formula; symmetry; system; theory; theoretical band-gap energy [eV]; experiment
monoclinic HgPdP4; #7; -; HSEsol; 0.86; -
tetragonal Ti2PbSrO6; #107; -; PBE+U; 2.35; Pb0.5Sr0.5TiO3 (alloy): optical gap 3.55 eV (film)
Cu3Te2; P4mm; -; RPBE; 0.00; -
trigonal Sn2S3Se; #156; [11-20], [1-100] shear strain component = +0.75%; HSE06@PBE; 1.19; -